{"compound": "NiAu2Sn4", "space_group": "C2/m", "method": "PBEsol+DMFT", "long-time d-shell moment in the paramagnet (maximum over sites) [Bohr magnetons]": 0.024, "largest equal-time local magnetic moment of any d shell [Bohr magnetons]": 0.952, "ratio of the quasiparticle effective mass to the band mass": 1.052}
{"compound": "Hf2Ir5Mn", "space_group": "Amm2", "method": "PBEsol+DMFT", "long-time d-shell moment in the paramagnet (maximum over sites) [Bohr magnetons]": 3.342, "largest equal-time local magnetic moment of any d shell [Bohr magnetons]": 3.550}
{"compound": "CrS₂ (chromium disulfide)", "space_group": "No. 42", "method": "PBEsol+DMFT", "long-time d-shell moment in the paramagnet (maximum over sites) [Bohr magnetons]": 0.000, "largest equal-time local magnetic moment of any d shell [Bohr magnetons]": 1.919}
{"compound": "Fe₃Cu₄", "space_group": "No. 146", "method": "PBEsol+DMFT", "long-time d-shell moment in the paramagnet (maximum over sites) [Bohr magnetons]": 1.926, "largest equal-time local magnetic moment of any d shell [Bohr magnetons]": 2.410, "ratio of the quasiparticle effective mass to the band mass": 4.587}
{"compound": "LaNi₂GeSb", "space_group": "No. 129", "method": "PBEsol+DMFT", "long-time d-shell moment in the paramagnet (maximum over sites) [Bohr magnetons]": 0.065, "largest equal-time local magnetic moment of any d shell [Bohr magnetons]": 0.988, "ratio of the quasiparticle effective mass to the band mass": 1.224}
{"compound": "RuNiCo₆", "space_group": "No. 25", "method": "PBEsol+DMFT", "long-time d-shell moment in the paramagnet (maximum over sites) [Bohr magnetons]": 0.754, "largest equal-time local magnetic moment of any d shell [Bohr magnetons]": 1.615, "ratio of the quasiparticle effective mass to the band mass": 1.964}
{"compound": "Fe₂TeSeS₂", "space_group": "No. 6", "system": "+1% (100) biaxial strain", "method": "PBEsol+DMFT", "long-time d-shell moment in the paramagnet (maximum over sites) [Bohr magnetons]": 0.225, "largest equal-time local magnetic moment of any d shell [Bohr magnetons]": 1.635}
{"compound": "Ca3Mo2O7", "space_group": "I4/mmm", "method": "PBEsol+DMFT", "long-time d-shell moment in the paramagnet (maximum over sites) [Bohr magnetons]": 0.572, "largest equal-time local magnetic moment of any d shell [Bohr magnetons]": 1.763, "ratio of the quasiparticle effective mass to the band mass": 1.543}
{"compound": "Co₂Zn₂SnSi", "space_group": "No. 38", "method": "PBEsol+DMFT", "long-time d-shell moment in the paramagnet (maximum over sites) [Bohr magnetons]": 0.128, "largest equal-time local magnetic moment of any d shell [Bohr magnetons]": 1.317, "ratio of the quasiparticle effective mass to the band mass": 1.278}
{"compound": "MnB", "space_group": "Cmcm", "system": "+3% biaxial strain in the (001) plane", "method": "PBEsol+DMFT", "long-time d-shell moment in the paramagnet (maximum over sites) [Bohr magnetons]": 1.193, "largest equal-time local magnetic moment of any d shell [Bohr magnetons]": 2.226, "ratio of the quasiparticle effective mass to the band mass": 2.820}
{"compound": "Y₂Co₄Si₃P", "space_group": "No. 99", "system": "-2% [110] uniaxial strain", "method": "PBEsol+DMFT", "long-time d-shell moment in the paramagnet (maximum over sites) [Bohr magnetons]": 0.266, "largest equal-time local magnetic moment of any d shell [Bohr magnetons]": 1.380, "ratio of the quasiparticle effective mass to the band mass": 1.380}
{"compound": "TiCo", "space_group": "No. 221", "system": "+1% (110) biaxial strain", "method": "PBEsol+DMFT", "long-time d-shell moment in the paramagnet (maximum over sites) [Bohr magnetons]": 0.432, "largest equal-time local magnetic moment of any d shell [Bohr magnetons]": 1.625, "ratio of the quasiparticle effective mass to the band mass": 1.610}
{"compound": "Co₂PtNi₃", "space_group": "No. 166", "method": "PBEsol+DMFT", "long-time d-shell moment in the paramagnet (maximum over sites) [Bohr magnetons]": 1.377, "largest equal-time local magnetic moment of any d shell [Bohr magnetons]": 1.807, "ratio of the quasiparticle effective mass to the band mass": 2.621}
{"compound": "LuCr₄C₄", "space_group": "No. 87", "method": "PBEsol+DMFT", "long-time d-shell moment in the paramagnet (maximum over sites) [Bohr magnetons]": 0.282, "largest equal-time local magnetic moment of any d shell [Bohr magnetons]": 1.866, "ratio of the quasiparticle effective mass to the band mass": 1.277}
{"compound": "CsCdCoH₆", "space_group": "No. 149", "method": "PBEsol+DMFT", "long-time d-shell moment in the paramagnet (maximum over sites) [Bohr magnetons]": 0.000, "largest equal-time local magnetic moment of any d shell [Bohr magnetons]": 1.187}
{"compound": "Fe₂NiPdTe₈", "space_group": "No. 12", "system": "in the Fe₂PdPtTe₈ lattice", "method": "PBEsol+DMFT", "long-time d-shell moment in the paramagnet (maximum over sites) [Bohr magnetons]": 0.812, "largest equal-time local magnetic moment of any d shell [Bohr magnetons]": 1.795, "ratio of the quasiparticle effective mass to the band mass": 1.590}
{"compound": "LiNbS₃", "space_group": "No. 148", "method": "PBEsol+DMFT", "long-time d-shell moment in the paramagnet (maximum over sites) [Bohr magnetons]": 0.071, "largest equal-time local magnetic moment of any d shell [Bohr magnetons]": 1.618}
{"compound": "Ti3Co5Al2", "space_group": "P4/mmm", "method": "PBEsol+DMFT", "long-time d-shell moment in the paramagnet (maximum over sites) [Bohr magnetons]": 0.536, "largest equal-time local magnetic moment of any d shell [Bohr magnetons]": 1.605, "ratio of the quasiparticle effective mass to the band mass": 1.598}
{"compound": "Mg3CoO4", "space_group": "Cmmm", "method": "PBEsol+DMFT", "long-time d-shell moment in the paramagnet (maximum over sites) [Bohr magnetons]": 2.875, "largest equal-time local magnetic moment of any d shell [Bohr magnetons]": 2.897}
{"compound": "FeIrPdGa", "space_group": "No. 216", "method": "PBEsol+DMFT", "long-time d-shell moment in the paramagnet (maximum over sites) [Bohr magnetons]": 2.827, "largest equal-time local magnetic moment of any d shell [Bohr magnetons]": 2.967}
{"compound": "Mn₃FePt₄", "space_group": "No. 10", "method": "PBEsol+DMFT", "long-time d-shell moment in the paramagnet (maximum over sites) [Bohr magnetons]": 3.844, "largest equal-time local magnetic moment of any d shell [Bohr magnetons]": 3.964}
{"compound": "PtCo₂", "space_group": "No. 227", "method": "PBEsol+DMFT", "long-time d-shell moment in the paramagnet (maximum over sites) [Bohr magnetons]": 1.102, "largest equal-time local magnetic moment of any d shell [Bohr magnetons]": 1.700, "ratio of the quasiparticle effective mass to the band mass": 2.651}
{"compound": "MoNiAg₂Al₆", "space_group": "No. 38", "system": "-1% [100] uniaxial strain", "method": "PBEsol+DMFT", "long-time d-shell moment in the paramagnet (maximum over sites) [Bohr magnetons]": 0.109, "largest equal-time local magnetic moment of any d shell [Bohr magnetons]": 1.644, "ratio of the quasiparticle effective mass to the band mass": 1.069}
{"compound": "VCrN", "space_group": "No. 162", "method": "PBEsol+DMFT", "long-time d-shell moment in the paramagnet (maximum over sites) [Bohr magnetons]": 0.563, "largest equal-time local magnetic moment of any d shell [Bohr magnetons]": 2.081, "ratio of the quasiparticle effective mass to the band mass": 1.526}
{"compound": "Mo₄N₃", "space_group": "No. 139", "system": "in the Ti₄N₃ lattice", "method": "PBEsol+DMFT", "long-time d-shell moment in the paramagnet (maximum over sites) [Bohr magnetons]": 0.200, "largest equal-time local magnetic moment of any d shell [Bohr magnetons]": 1.726, "ratio of the quasiparticle effective mass to the band mass": 1.188}
{"compound": "Ni₇Sn", "space_group": "No. 187", "method": "PBEsol+DMFT", "long-time d-shell moment in the paramagnet (maximum over sites) [Bohr magnetons]": 0.326, "largest equal-time local magnetic moment of any d shell [Bohr magnetons]": 1.045, "ratio of the quasiparticle effective mass to the band mass": 2.043}
{"compound": "MoRu4Co3", "space_group": "Cmm2", "system": "at 3 GPa", "method": "PBEsol+DMFT", "long-time d-shell moment in the paramagnet (maximum over sites) [Bohr magnetons]": 0.368, "largest equal-time local magnetic moment of any d shell [Bohr magnetons]": 1.777, "ratio of the quasiparticle effective mass to the band mass": 1.450}
{"compound": "FeIr9Cu2", "space_group": "P4/mmm", "method": "PBEsol+DMFT", "long-time d-shell moment in the paramagnet (maximum over sites) [Bohr magnetons]": 0.860, "largest equal-time local magnetic moment of any d shell [Bohr magnetons]": 2.025, "ratio of the quasiparticle effective mass to the band mass": 1.131}
{"compound": "HfTi₃C₃Si", "space_group": "No. 160", "system": "+1% [0001] uniaxial strain", "method": "PBEsol+DMFT", "long-time d-shell moment in the paramagnet (maximum over sites) [Bohr magnetons]": 0.073, "largest equal-time local magnetic moment of any d shell [Bohr magnetons]": 1.532, "ratio of the quasiparticle effective mass to the band mass": 1.081}
{"compound": "NbIr2", "space_group": "Fd-3m", "method": "PBEsol+DMFT", "long-time d-shell moment in the paramagnet (maximum over sites) [Bohr magnetons]": 0.158, "largest equal-time local magnetic moment of any d shell [Bohr magnetons]": 1.757, "ratio of the quasiparticle effective mass to the band mass": 1.059}
{"compound": "MnFe₅CoNi", "space_group": "No. 71", "method": "PBEsol+DMFT", "long-time d-shell moment in the paramagnet (maximum over sites) [Bohr magnetons]": 2.194, "largest equal-time local magnetic moment of any d shell [Bohr magnetons]": 2.841}
{"compound": "TaTiMoPd", "space_group": "P4mm", "system": "+3% shear strain between [100] and [001]", "method": "PBEsol+DMFT", "long-time d-shell moment in the paramagnet (maximum over sites) [Bohr magnetons]": 0.108, "largest equal-time local magnetic moment of any d shell [Bohr magnetons]": 1.699, "ratio of the quasiparticle effective mass to the band mass": 1.083}